According to PET-MAD, in a cluster expansion on structures that the potential relaxed and DFT didn't, Li5MgIn2 (R-3m) (pair: Li Mg) (remark: not scaled to DFT) has an energy of ordering from an MLFF-trained cluster expansion scaled to density functional theory of -1 meV atom⁻¹.